First-principles data

PBEsol+DMFT run on FeIn2Se4 (I-42m, tetragonal), silver at the iron position (Ag_{Fe}), 1 out of 5 finished: largest lasting moment of a d shell in the paramagnet = 3.383 μB, largest instantaneous moment of a d shell = 3.454 μB
PBEsol+DMFT run on NdNiSb2 (P4/nmm, tetragonal), (100)-oriented surface, slab thickness = 4.3 Å finished: largest lasting moment of a d shell in the paramagnet = 0.078 μB, largest instantaneous moment of a d shell = 0.981 μB, mass enhancement of the quasiparticles = 1.135